At the r2SCAN on r2SCAN+rVV10 geometries level, the adsorbed product of the step O-H* + (O)2Zr(NMe2)2* → (O)3Zr(NMe2)* + HNMe2 (earlier: Zr(NMe2)4 binds at O-H and loses NMe2 as HNMe2, then the grafted group loses NMe2 as HNMe2 to another O-H) on amorphous SiO2 with 4.1 OH per nm² (coverage 0.69 per nm²) (remark: one small patch, and a learned potential made the glass; the surface is metastable, as it has a lower form; the product may have lower forms) shows a shift of the vacuum level by the adsorbate (relative to the adsorbate-free surface) of -0.52 eV. According to r2SCAN on r2SCAN+rVV10 geometries, adsorbed HfCp(NMe2)3 (with a ligand detached from its metal) on bare AlN(10-10) surface (areal coverage of 0.59 per square nanometer) (remark: partly dissociated, with a bond stretched by over 18%; at best metastable, as a reacted form is lower) has a shift of the vacuum level by the adsorbate (relative to the adsorbate-free surface) of -0.86 eV. At the r2SCAN on r2SCAN+rVV10 geometries level, the adsorbed product of the step O-H* + O-TiBr3* → (O)2TiBr2* + HBr (earlier: TiBr4 binds at O-H and loses Br as HBr) on TiO2(001) (anatase, hydroxylated, terminal OH at 4.7 nm⁻²) (areal coverage of 0.78 per square nanometer) (remark: the real surface's full reconstruction is left out; the product may have lower forms) shows a shift of the vacuum level by the adsorbate (relative to the adsorbate-free surface) of 0.22 eV. According to r2SCAN on r2SCAN+rVV10 geometries, intact adsorbed AlCl3 on bare (001) surface of monoclinic HfO2 (areal coverage of 0.95 per square nanometer) (remark: the surface is metastable, as it has a lower form; at best metastable, as a reacted form is lower) has a shift of the vacuum level by the adsorbate (relative to the adsorbate-free surface) of 0.88 eV. At the r2SCAN on r2SCAN+rVV10 geometries level, intact adsorbed Pt(MeCp)Me3 on bare GaN(10-10) surface (areal coverage of 1.01 per square nanometer) (remark: partly dissociated, with a bond stretched by over 18%; at best metastable, as a reacted form is lower) shows a shift of the vacuum level by the adsorbate (relative to the adsorbate-free surface) of -0.67 eV. At the r2SCAN on r2SCAN+rVV10 geometries level, intact adsorbed W(NtBu)2(NMe2)2 on amorphous Al2O3 with 7.2 OH groups/nm² (areal coverage of 0.45 per square nanometer) (remark: one small patch, and a learned potential made the glass; the surface is metastable, as it has a lower form; at best metastable, as a reacted form is lower) shows a shift of the vacuum level by the adsorbate (relative to the adsorbate-free surface) of -0.46 eV. At the r2SCAN on r2SCAN+rVV10 geometries level, the adsorbed product of the step O-Ta(NtBu)(NEt2)2* + H2O → O-Ta(NtBu)(NEt2)(OH)* + HNEt2 (earlier: Ta(NtBu)(NEt2)3 binds at O-H and loses NEt2 as HNEt2) on amorphous InGaZnO4 with 6.9 OH per nm² (coverage 0.86 per nm²) (remark: one small patch, and a learned potential made the glass; the surface is metastable, as it has a lower form; the product may have lower forms) shows a shift of the vacuum level by the adsorbate (relative to the adsorbate-free surface) of 0.09 eV. According to r2SCAN on r2SCAN+rVV10 geometries, the adsorbed product of the step O-H* + GaMe3 → O-GaMe2* + CH4 on hydroxyl-terminated bixbyite In2O3(111) with 3.4 bridging OH groups per square nanometer (areal coverage of 0.56 per square nanometer) (remark: the product may have lower forms) has a shift of the vacuum level by the adsorbate (relative to the adsorbate-free surface) of 0.41 eV.